Simulation summary

DFT-PBEsol gives Mg4BC [P-3m1] (P-3m1 order with 100% unlike pairs) a D(E) averaged from about 0.4 eV below to about 0.4 eV above E$_{F}$ of 0.286 states/eV per atom and a configurational energy (P3m1 ordering taken as zero) of 0.011 meV/atom.
TM gives La$_{2}$MnZnAs$_{2}$Se$_{2}$ [P$\bar{4}$m2, tetragonal] (remark: not the ground state) a D(E) averaged from about 0.4 eV below to about 0.4 eV above E$_{F}$ of 0.617 states/eV per atom and a highest spin moment of any atom of 3.347 μB.